Computed values

With PBEsol on r2SCAN geometries, we obtain for substitutional Be on the Ni site in amorphous Ni50Zr50 (mean over sites) (remark: the same calculation in r2SCAN missed its lab check; a learned potential made the glass; only 2 sites gave a value; sites were chosen for an easy hop of the host's atom) a relative activation energy for vacancy hopping vs Ni (barrier difference less binding) of 0.14 eV. With RPBE on r2SCAN geometries, we obtain for Sb on Ni's site in amorphous Ni50Ta50 (mean over sites) (remark: the same calculation in r2SCAN missed its lab check; a learned potential made the glass; some hops end in hardly any well; only 2 sites gave a value; sites were chosen for an easy hop of the host's atom) a relative activation energy for vacancy hopping vs Ni (barrier difference less binding) of -0.54 eV. With PBEsol on r2SCAN geometries, we obtain for substitutional Zn on the Ni site in amorphous Ni55W45 (mean over sites) (remark: the same calculation in r2SCAN missed its lab check; a learned potential made the glass; some hops end in hardly any well; only 1 site gave a value; sites were chosen for an easy hop of the host's atom) a relative activation energy for vacancy hopping vs Ni (barrier difference less binding) of 0.15 eV. Calculations on substitutional Au on the Ni site in amorphous Ni60Nb40 (mean over sites) with PBEsol on r2SCAN geometries (remark: the same calculation in r2SCAN missed its lab check; a learned potential made the glass; only 2 sites gave a value; sites were chosen for an easy hop of the host's atom) yield a relative activation energy for vacancy hopping vs Ni (barrier difference less binding) of -0.37 eV.